Computed values

Calculations on scheelite-type lutetium arsenate with HSE06 yield an a-axis length of 4.941 Å, a unit-cell parameter c of 11.07 Å, a D_calc of 7.716 g/cc, an average nearest-neighbor distance of 1.793 Å and an average nearest-neighbor distance around Lu (CN = 8) of 2.332 Å. Calculations on ordered Mg₀.₅Cd₀.₅O in R-3m with r²SCAN yield an a-axis length of 3.139 Å, a unit-cell parameter c of 15.72 Å, a D_calc of 6.267 g/cc, an average nearest-neighbor distance of 2.192 Å and a shortest interatomic distance involving Cd of 2.336 Å.